Simulation summary

r²SCAN + SOC gives CB electrons in Sn₄GeTe₄Se (R3m, #160) (remark: The undoped crystal's own electrons and holes change the coefficient by 10 μV/K or more up to 10¹⁸ per cm³ at 300 K, up to 10¹⁹ at 600 K and up to 10²⁰ at 900 K, and the second set's often at heavier doping and lower temperature too. Those values hang on the gap, and on giving electrons and holes the same relaxation time. r2SCAN usually makes a gap too narrow. HSE06 gives these bands a gap of 0.17 eV) a thermoelectric power at 300 K and a carrier density of 1e+21 cm⁻³ of -46 μV/K.